formula	symmetry	method	result
BaNiAs	P63/mmc, no. 194	PBEsol	volume per atom 23 Å3/atom
LaBiCl6	P-6	r²SCAN+rVV10	net magnetization 0.0 Bohr magnetons per atom
ZnGe5AsF	Imma, no. 74	r²SCAN	crystal density 5.14 g/cm³; decomposition energy (negative if stable) 31 meV/atom; cohesive energy per atom 3.59 eV atom⁻¹; DOS at EF 0.00 per eV per atom
Th2SbN2	I4/mmm	r²SCAN+rVV10	net magnetization 0.0 Bohr magnetons per atom